## clean Ge(001)-2×1, reaction InCl3(g) → InCl2* + Cl* (dissociative adsorption; the two halves go to neighbouring atoms of two dimers in one row) at whichever two nearby dimer atoms give the lowest path (bare Ge and bare Ge), 2.56 nm² cell
RPBE//r2SCAN+rVV10 results
remark: not checked against measurements
ΔE_ads before reaction (negative if bound): -1.59 eV

## clean Si(001)-2×1, strained by +1.5% in its plane, reaction Ge2H6(g) → GeH3* + GeH3* (dissociative adsorption; the two halves go to facing atoms of two dimer rows) at whichever two nearby dimer atoms give the lowest path (bare Si and bare Si), 2.44 nm² cell
r2SCAN+rVV10 results
remark: not checked against measurements
ΔE_ads before reaction (negative if bound): -0.72 eV

## α-cristobalite SiO2(101) with 4.9 single silanols per nm², reaction B-O-H* + Ti(OMe)4 → B-O-Ti(OMe)3* + MeOH (next cycle's ligand exchange; following O-H* + BCl3 → O-BCl2* + HCl and then O-BCl2* + H2O → O-BCl(OH)* + HCl and then O-BCl(OH)* + H2O → O-B(OH)2* + HCl; the grafted B is bonded to one O of the surface), 1.63 nm² cell
HSE06-D3(BJ)//r2SCAN+rVV10 results
remark: not checked against measurements
pre-reaction adsorption energy (negative = energetically favorable): -1.18 eV
ΔE from infinitely separated reactants to infinitely separated products: -0.47 eV
reaction energy ΔE from non-interacting reactants to adsorbed products, desorption not included: -1.05 eV
energy change on desorption of the product molecule (adsorbed → gas): 0.58 eV

## amorphous Si₃N₄ functionalized with NH₂ (4.3/nm²) and NH (4.3/nm²), etch step (*N)SiF3 + HF(g) → *NH + SiF4(g) (HF breaking the last Si-N back bond; once the site has reacted with 2 HF), at the Si that starts bonded to F at 1.57, F at 1.58, F at 1.59 and N at 1.68 Å, whose 1.68 Å bond breaks, 1.16 nm² cell
r2SCAN+rVV10 results
remark: not checked against measurements; one patch of a glass that a learned potential made; one site of one small amorphous model; the reference surface relaxed to a lower form; the surface is metastable, as it has a lower form
energy of adsorption before reaction (negative = favourable): -0.84 eV